Relaxed structures from a DFT study of O on Sb's site at the Ga core of the 90° Shockley partial in GaSb (F-43m)

They can include metastable forms and reference structures, such as a clean host or a free molecule. Learned potentials proposed many of the starting structures, and made any amorphous part.

The defect in the dipole's cell (Ga288OSb287, charge +1), relaxed in r2SCAN:
576
Lattice="21.2393 -21.3152 0.0118 23.7565 21.3152 -0.032 0 0 17.3492" pbc="T T T"
Sb 22.139 -18.209 0.023
Ga 24.617 -17.311 0.027
Sb 24.494 -14.655 0.023
Sb 16.976 -14.632 0.014
Ga 19.486 -13.746 0.02
Ga 26.957 -13.718 0.017
Sb 11.882 -11.088 0.022
Sb 19.445 -11.083 0.011
Sb 26.926 -11.079 0.009
Ga 21.954 -10.203 0.011
Sb 29.432 -7.573 -0.004
Sb 21.986 -7.544 0.005
Ga 24.493 -6.655 0.003
Ga 31.92 -6.703 0.014
Ga 9.32 -6.585 0.016
Sb 31.967 -4.053 0.012
Sb 24.611 -3.995 -0.004
Sb 9.245 -3.91 0.024
Ga 4.146 -3.105 0.021
Ga 27.122 -3.1 -0.009
Ga 1.228 0.445 0.045
Sb 22.845 3.106 -0.014
Sb 38.354 3.066 0.006
Ga 25.373 4.014 -0.01
Ga 40.852 4.023 -0.005
Sb 10.742 6.537 0.023
Sb 33.098 6.609 0.022
Sb 18.067 6.709 -0.009
Sb 25.499 6.671 -0.008
Ga 35.628 7.53 -0.004
Ga 20.555 7.579 -0.009
Ga 28.023 7.555 -0.002
Sb 20.574 10.218 -0.004
Sb 28.068 10.22 -0.004
Ga 15.616 11.041 0.019
Ga 23.062 11.113 -0.01
Ga 30.587 11.113 0.011
Sb 23.022 13.766 -0.012
Sb 30.57 13.787 -0.004
Ga 18.055 14.571 -0.018
Ga 25.515 14.657 -0.012
Sb 25.407 17.313 -0.017
Ga 20.402 18.182 -0.016
Sb 3.771 -0.451 0.111
Ga 8.6 0.415 0.112
Sb 8.486 3.093 0.117
Ga 11.06 3.839 0.087
Ga 33.073 3.914 0.067
Sb 15.586 13.677 0.065
Ga 34.467 -3.262 0.186
Ga 15.026 0.717 0.275
Sb 34.985 -0.682 0.694
Ga 12.713 1.075 1.149
O 12.337 3.05 1.336
Sb 37.623 -0.656 1.919
Ga 13.999 3.944 1.874
Sb 13.237 -3.828 2.007
Sb 30.639 -11.119 2.142
Ga 13.171 -6.527 2.098
Ga 15.864 -3.038 2.125
Sb 31.103 -0.498 2.117
Sb 23.726 -0.445 2.14
Ga 26.278 0.46 2.086
Ga 42.51 0.473 2.143
Sb 26.632 3.107 2.144
Ga 7.055 4.07 2.119
Sb 14.237 6.608 2.132
Ga 9.42 7.564 2.072
Sb 18.397 -18.189 2.183
Ga 20.89 -17.291 2.189
Sb 20.756 -14.639 2.184
Sb 28.19 -14.617 2.173
Ga 15.659 -13.787 2.183
Ga 23.247 -13.753 2.184
Sb 15.651 -11.097 2.172
Sb 23.203 -11.099 2.176
Ga 33.131 -10.287 2.152
Ga 10.623 -10.151 2.193
Ga 18.177 -10.203 2.182
Ga 25.692 -10.203 2.178
Sb 33.115 -7.663 2.163
Sb 25.717 -7.553 2.17
Sb 18.214 -7.53 2.181
Sb 10.636 -7.449 2.18
Ga 20.742 -6.657 2.175
Ga 28.212 -6.679 2.162
Sb 5.449 -3.971 2.197
Sb 20.866 -3.994 2.174
Sb 28.305 -4.022 2.159
Ga 38.004 -3.271 2.166
Ga 30.798 -3.156 2.183
Ga 23.393 -3.094 2.161
Ga 7.955 -3.03 2.237
Sb 16.383 -0.42 2.228
Ga 18.883 0.441 2.179
Sb 4.624 3.096 2.181
Sb 19.131 3.098 2.151
Ga 36.938 3.864 2.168
Ga 21.633 4.001 2.161
Ga 29.205 3.97 2.156
Sb 29.295 6.646 2.158
Sb 36.886 6.575 2.157
Sb 21.758 6.655 2.157
Ga 16.763 7.464 2.16
Ga 31.841 7.511 2.204
Ga 24.259 7.562 2.16
Sb 16.811 10.122 2.18
Sb 24.302 10.22 2.161
Sb 31.87 10.208 2.178
Ga 19.294 11.046 2.163
Ga 26.808 11.116 2.162
Sb 19.273 13.703 2.165
Sb 26.786 13.778 2.16
Ga 21.749 14.618 2.158
Ga 29.294 14.681 2.167
Sb 21.644 17.275 2.15
Ga 24.114 18.185 2.15
Sb 23.769 20.847 2.166
Ga 35.59 -6.817 2.271
Ga 5.079 0.448 2.264
Sb 34.289 3.012 2.29
Sb 35.561 -4.186 2.374
Sb 7.663 -0.372 2.44
Ga 33.549 0.446 2.61
Sb 12.581 -0.173 3.735
Sb 15.248 3.091 4.14
Ga 12.046 -2.831 4.161
Sb 41.227 -0.464 4.249
Ga 29.871 0.449 4.237
Ga 38.653 0.454 4.202
Ga 17.79 3.975 4.247
Sb 16.973 -14.646 4.346
Ga 19.485 -13.758 4.349
Sb 19.45 -11.097 4.343
Sb 26.908 -11.119 4.345
Ga 29.393 -10.266 4.319
Ga 21.958 -10.214 4.344
Ga 14.394 -10.148 4.33
Sb 21.991 -7.556 4.337
Sb 29.386 -7.631 4.328
Sb 14.412 -7.45 4.298
Ga 31.883 -6.85 4.331
Ga 24.493 -6.658 4.336
Ga 16.961 -6.6 4.345
Sb 31.882 -4.234 4.327
Sb 24.61 -4.003 4.325
Sb 17.048 -3.927 4.349
Ga 19.623 -3.085 4.338
Ga 27.115 -3.111 4.323
Sb 27.384 -0.456 4.295
Ga 1.243 0.456 4.335
Ga 22.531 0.452 4.344
Sb 22.859 3.102 4.319
Sb 38.325 3.099 4.321
Ga 25.389 4.006 4.316
Ga 40.85 4.009 4.311
Sb 18.003 6.62 4.322
Sb 25.513 6.67 4.321
Sb 10.634 6.879 4.306
Ga 20.503 7.521 4.316
Ga 35.631 7.515 4.336
Ga 13.158 7.593 4.325
Ga 28.038 7.564 4.322
Sb 13.126 10.216 4.327
Sb 20.546 10.173 4.325
Sb 28.088 10.238 4.325
Ga 23.035 11.086 4.326
Ga 30.612 11.151 4.336
Sb 23.005 13.743 4.327
Sb 30.623 13.842 4.328
Ga 18.054 14.593 4.342
Ga 25.496 14.637 4.324
Sb 25.381 17.293 4.321
Ga 20.409 18.199 4.314
Sb 22.143 -18.203 4.356
Ga 24.62 -17.302 4.359
Sb 24.483 -14.655 4.355
Ga 26.955 -13.761 4.356
Sb 11.883 -11.098 4.353
Ga 9.392 -6.485 4.358
Sb 39.217 -4.074 4.359
Sb 9.411 -3.767 4.358
Ga 4.111 -3.121 4.355
Sb 3.75 -0.461 4.364
Sb 19.977 -0.438 4.401
Ga 15.083 0.435 4.36
Sb 30.435 3.065 4.352
Sb 8.149 3.194 4.352
Sb 33.093 6.599 4.404
Ga 15.624 11.029 4.356
Sb 15.605 13.655 4.401
Ga 34.291 -3.289 4.54
Ga 33.059 3.902 4.465
Ga 8.768 0.63 4.726
Ga 10.401 4.367 4.756
Sb 33.802 -0.695 5.065
Ga 11.047 0.653 5.709
Sb 31.15 -0.671 6.257
Sb 13.192 -3.791 6.425
Sb 37.668 -0.503 6.435
Ga 42.491 0.458 6.424
Sb 19.041 3.094 6.432
Ga 14.299 4.029 6.41
Sb 18.37 -18.201 6.518
Ga 20.869 -17.305 6.525
Sb 20.743 -14.65 6.525
Sb 28.173 -14.611 6.549
Ga 23.238 -13.766 6.528
Ga 15.709 -13.737 6.514
Sb 15.677 -11.065 6.493
Sb 23.193 -11.111 6.519
Sb 30.622 -11.063 6.517
Ga 33.125 -10.257 6.515
Ga 10.624 -10.159 6.521
Ga 18.2 -10.193 6.509
Ga 25.681 -10.218 6.513
Sb 25.699 -7.571 6.508
Sb 33.113 -7.63 6.525
Sb 10.634 -7.459 6.52
Sb 18.232 -7.53 6.497
Ga 20.757 -6.657 6.504
Ga 28.193 -6.718 6.5
Ga 13.157 -6.504 6.464
Sb 28.256 -4.073 6.499
Sb 5.423 -4.006 6.513
Sb 20.881 -4 6.491
Ga 30.743 -3.272 6.476
Ga 37.964 -3.169 6.508
Ga 7.917 -3.054 6.51
Ga 23.408 -3.103 6.496
Ga 15.799 -2.998 6.533
Sb 23.747 -0.455 6.501
Ga 18.645 0.452 6.549
Ga 26.257 0.472 6.486
Sb 4.581 3.109 6.535
Sb 11.826 3.11 6.479
Sb 26.615 3.117 6.493
Ga 21.577 3.983 6.455
Ga 29.166 4.006 6.49
Ga 37.048 3.994 6.53
Sb 21.738 6.642 6.483
Sb 14.327 6.666 6.486
Sb 29.28 6.671 6.501
Sb 36.954 6.663 6.503
Ga 16.818 7.527 6.5
Ga 24.247 7.541 6.484
Ga 31.818 7.549 6.539
Ga 9.387 7.63 6.534
Sb 16.841 10.167 6.525
Sb 24.292 10.202 6.491
Sb 31.861 10.232 6.514
Ga 19.325 11.058 6.497
Ga 26.8 11.093 6.492
Sb 19.298 13.703 6.496
Sb 26.77 13.755 6.491
Ga 21.762 14.642 6.494
Ga 29.276 14.65 6.491
Sb 21.655 17.301 6.489
Ga 24.126 18.206 6.49
Sb 23.799 20.869 6.473
Ga 35.599 -6.804 6.576
Sb 35.569 -4.173 6.646
Sb 7.312 -0.443 6.646
Ga 4.837 0.447 6.575
Sb 34.526 3.066 6.635
Ga 7.019 4.07 6.589
Sb 16.038 -0.341 6.696
Ga 35.24 0.492 6.943
Sb 11.064 -0.413 8.21
Ga 11.712 -3.006 8.539
Ga 30.135 0.45 8.539
Sb 14.435 -7.488 8.615
Sb 17.099 -3.979 8.646
Sb 19.994 -0.455 8.643
Sb 27.55 -0.464 8.589
Sb 41.388 -0.463 8.633
Ga 38.905 0.44 8.555
Ga 22.51 0.457 8.638
Sb 22.822 3.105 8.63
Sb 30.471 3.092 8.631
Sb 15.507 3.23 8.618
Ga 25.356 4.009 8.647
Ga 17.985 4.054 8.64
Sb 22.123 -18.207 8.703
Ga 24.594 -17.304 8.718
Sb 24.484 -14.65 8.703
Sb 16.98 -14.63 8.691
Ga 19.492 -13.747 8.698
Ga 26.945 -13.714 8.709
Sb 11.882 -11.088 8.694
Sb 19.449 -11.084 8.687
Sb 26.919 -11.074 8.689
Ga 14.402 -10.173 8.658
Ga 21.96 -10.206 8.69
Ga 29.403 -10.189 8.69
Sb 29.426 -7.552 8.682
Sb 21.988 -7.546 8.682
Ga 24.496 -6.658 8.682
Ga 31.923 -6.704 8.688
Ga 9.301 -6.618 8.691
Ga 16.98 -6.64 8.664
Sb 31.969 -4.053 8.686
Sb 39.21 -4.099 8.653
Sb 9.212 -3.953 8.694
Sb 24.613 -3.998 8.673
Ga 4.145 -3.104 8.699
Ga 19.65 -3.103 8.657
Ga 27.125 -3.108 8.669
Ga 1.223 0.45 8.722
Sb 8.26 3.101 8.708
Sb 38.362 3.069 8.684
Ga 33.074 3.913 8.742
Ga 40.863 4.025 8.675
Ga 10.662 4.1 8.656
Sb 33.098 6.608 8.696
Sb 10.65 6.723 8.654
Sb 18.065 6.686 8.666
Sb 25.491 6.666 8.66
Ga 28.016 7.547 8.669
Ga 35.629 7.53 8.669
Ga 13.133 7.569 8.655
Ga 20.549 7.565 8.659
Sb 13.128 10.191 8.657
Sb 20.574 10.211 8.669
Sb 28.059 10.211 8.669
Ga 15.614 11.05 8.695
Ga 23.06 11.109 8.662
Ga 30.577 11.099 8.685
Sb 15.586 13.685 8.738
Sb 23.022 13.764 8.662
Sb 30.553 13.769 8.67
Ga 18.057 14.577 8.656
Ga 25.514 14.656 8.662
Sb 25.407 17.314 8.659
Ga 20.405 18.186 8.66
Sb 3.763 -0.449 8.793
Ga 8.596 0.422 8.773
Ga 34.468 -3.261 8.86
Ga 14.941 0.671 8.987
Sb 34.986 -0.681 9.368
Ga 12.664 0.654 10.012
Sb 37.624 -0.653 10.594
Sb 13.229 -3.864 10.661
Sb 11.893 3.138 10.749
Sb 15.647 -11.088 10.842
Sb 30.631 -11.096 10.842
Ga 33.129 -10.281 10.835
Sb 33.116 -7.658 10.839
Ga 20.739 -6.654 10.847
Ga 13.173 -6.55 10.76
Sb 20.862 -3.99 10.843
Sb 28.306 -4.026 10.844
Ga 38.005 -3.268 10.841
Ga 23.39 -3.092 10.833
Ga 15.857 -3.049 10.797
Sb 31.102 -0.499 10.792
Sb 23.72 -0.442 10.807
Ga 26.273 0.459 10.756
Ga 42.514 0.477 10.823
Sb 19.154 3.1 10.806
Sb 26.62 3.107 10.807
Ga 36.939 3.866 10.843
Ga 21.647 4.002 10.817
Ga 29.196 3.968 10.824
Ga 7.026 4.062 10.845
Ga 14.294 4.154 10.758
Sb 29.29 6.643 10.831
Sb 36.887 6.576 10.832
Sb 21.763 6.657 10.828
Sb 14.36 6.76 10.836
Ga 9.414 7.596 10.817
Ga 16.854 7.566 10.836
Ga 24.261 7.563 10.831
Sb 24.304 10.222 10.834
Ga 19.335 11.091 10.838
Ga 26.809 11.117 10.836
Sb 19.293 13.736 10.84
Sb 26.787 13.78 10.835
Ga 21.767 14.639 10.833
Ga 29.294 14.683 10.843
Sb 21.655 17.291 10.826
Ga 24.123 18.198 10.829
Sb 23.775 20.857 10.849
Sb 18.408 -18.185 10.868
Ga 20.906 -17.29 10.886
Sb 20.76 -14.638 10.867
Sb 28.191 -14.619 10.854
Ga 15.658 -13.781 10.856
Ga 23.253 -13.756 10.875
Sb 23.207 -11.101 10.859
Ga 10.62 -10.16 10.867
Ga 18.176 -10.202 10.855
Ga 25.697 -10.208 10.868
Sb 25.719 -7.556 10.853
Sb 10.633 -7.462 10.853
Sb 18.21 -7.529 10.852
Ga 35.591 -6.812 10.947
Ga 28.214 -6.685 10.859
Sb 5.454 -3.967 10.875
Ga 30.798 -3.158 10.859
Ga 7.962 -3.027 10.91
Sb 16.414 -0.434 10.883
Ga 18.905 0.445 10.853
Ga 5.082 0.455 10.94
Sb 4.599 3.098 10.874
Ga 31.837 7.506 10.877
Sb 16.859 10.196 10.856
Sb 31.866 10.202 10.851
Sb 35.562 -4.182 11.049
Sb 34.289 3.012 10.965
Sb 7.67 -0.364 11.106
Ga 33.548 0.445 11.284
Sb 12.678 -0.399 12.532
Ga 12.079 -2.987 12.887
Sb 41.227 -0.461 12.925
Ga 29.867 0.449 12.91
Ga 38.652 0.454 12.878
Sb 15.473 3.094 12.873
Ga 10.681 4.113 12.939
Sb 24.498 -14.66 13.045
Sb 16.971 -14.641 13.021
Ga 19.484 -13.756 13.029
Ga 26.976 -13.776 13.047
Sb 11.881 -11.099 13.029
Sb 19.447 -11.095 13.019
Sb 26.919 -11.131 13.033
Ga 29.41 -10.294 13.043
Ga 21.955 -10.212 13.022
Ga 14.392 -10.147 13.006
Sb 29.393 -7.651 13.025
Sb 21.987 -7.553 13.011
Sb 14.408 -7.451 12.977
Ga 31.882 -6.851 13.009
Ga 24.49 -6.656 13.013
Ga 16.958 -6.606 13.019
Ga 9.387 -6.498 13.032
Sb 31.881 -4.235 13.003
Sb 39.219 -4.069 13.035
Sb 24.607 -3.999 12.999
Sb 17.048 -3.934 13.019
Sb 9.413 -3.788 13.036
Ga 4.12 -3.113 13.036
Ga 19.622 -3.085 13.01
Ga 27.112 -3.106 13.001
Sb 3.764 -0.453 13.048
Sb 27.378 -0.451 12.969
Ga 15.161 0.426 13.03
Ga 1.256 0.461 13.018
Ga 22.541 0.455 13.018
Sb 22.866 3.106 12.987
Sb 30.427 3.065 13.024
Sb 38.324 3.1 12.997
Sb 8.225 3.226 13.038
Ga 17.947 3.99 12.972
Ga 25.392 4.008 12.986
Ga 40.848 4.012 12.989
Sb 18.045 6.641 12.998
Sb 10.673 6.732 12.958
Sb 25.512 6.672 12.995
Ga 20.531 7.537 12.996
Ga 35.628 7.514 13.011
Ga 13.141 7.608 13.004
Ga 28.036 7.564 12.997
Sb 13.125 10.227 13.01
Sb 20.565 10.188 13
Sb 28.087 10.237 12.999
Ga 15.625 11.038 13.033
Ga 23.05 11.096 13.004
Ga 30.61 11.146 13.01
Sb 23.014 13.752 13.002
Sb 30.62 13.835 13.003
Ga 18.057 14.599 13.018
Ga 25.504 14.645 13.001
Sb 25.391 17.3 12.998
Ga 20.411 18.203 12.99
Sb 22.173 -18.198 13.057
Ga 24.664 -17.306 13.086
Sb 19.993 -0.439 13.074
Ga 33.052 3.901 13.137
Sb 33.09 6.597 13.079
Sb 15.607 13.662 13.077
Ga 34.29 -3.291 13.216
Ga 8.794 0.656 13.369
Sb 33.799 -0.696 13.74
Ga 11.079 0.625 14.348
Sb 31.147 -0.67 14.931
Sb 11.893 3.092 15.033
Ga 14.351 4.01 15.04
Sb 37.664 -0.504 15.109
Ga 42.492 0.458 15.1
Sb 14.34 6.657 15.144
Sb 23.8 20.869 15.147
Sb 18.37 -18.2 15.194
Ga 20.87 -17.307 15.205
Sb 20.745 -14.65 15.201
Sb 28.216 -14.634 15.236
Ga 23.24 -13.766 15.205
Ga 15.704 -13.734 15.19
Sb 30.662 -11.18 15.209
Sb 15.673 -11.061 15.171
Sb 23.191 -11.11 15.194
Ga 33.119 -10.255 15.19
Ga 10.623 -10.16 15.199
Ga 18.196 -10.191 15.184
Ga 25.68 -10.22 15.188
Sb 25.699 -7.571 15.183
Sb 33.109 -7.631 15.203
Sb 10.635 -7.462 15.197
Sb 18.229 -7.529 15.173
Ga 20.754 -6.655 15.178
Ga 28.193 -6.715 15.179
Ga 13.165 -6.533 15.169
Sb 28.253 -4.071 15.175
Sb 5.437 -3.999 15.191
Sb 20.879 -3.998 15.165
Sb 13.211 -3.836 15.159
Ga 30.742 -3.272 15.151
Ga 37.962 -3.171 15.183
Ga 23.406 -3.098 15.171
Ga 7.933 -3.041 15.19
Ga 15.812 -3.012 15.21
Sb 23.749 -0.45 15.18
Ga 18.688 0.45 15.233
Ga 26.257 0.479 15.162
Sb 4.7 3.117 15.248
Sb 19.13 3.092 15.152
Sb 26.611 3.123 15.17
Ga 21.639 3.99 15.155
Ga 29.163 4.008 15.166
Ga 37.042 3.993 15.203
Sb 21.753 6.651 15.168
Sb 29.279 6.672 15.176
Sb 36.951 6.663 15.178
Ga 9.479 7.47 15.202
Ga 16.823 7.529 15.163
Ga 24.258 7.549 15.166
Ga 31.817 7.549 15.215
Sb 16.847 10.169 15.197
Sb 24.3 10.209 15.17
Sb 31.86 10.231 15.189
Ga 19.329 11.061 15.168
Ga 26.807 11.099 15.17
Sb 19.3 13.705 15.17
Sb 26.778 13.762 15.168
Ga 21.764 14.644 15.168
Ga 29.284 14.657 15.167
Sb 21.656 17.302 15.163
Ga 24.127 18.207 15.164
Ga 35.597 -6.809 15.253
Sb 35.567 -4.177 15.322
Sb 7.349 -0.427 15.305
Ga 4.87 0.451 15.255
Sb 34.52 3.065 15.308
Ga 7.184 4.055 15.303
Sb 16.089 -0.354 15.368
Ga 35.236 0.491 15.619
Sb 11.096 -0.315 16.9
Ga 38.902 0.437 17.229
Ga 30.136 0.452 17.214
Sb 15.577 3.259 17.238
Ga 14.403 -10.179 17.345
Ga 29.42 -10.218 17.334
Sb 14.441 -7.497 17.315
Ga 16.983 -6.64 17.345
Sb 39.207 -4.103 17.328
Sb 17.106 -3.98 17.329
Ga 19.657 -3.107 17.338
Ga 11.751 -2.928 17.252
Sb 20.007 -0.46 17.335
Sb 27.55 -0.458 17.264
Sb 41.384 -0.467 17.305
Ga 22.521 0.459 17.324
Sb 30.471 3.094 17.306
Ga 18.044 4.093 17.326
Ga 13.138 7.577 17.305
Sb 13.13 10.192 17.324
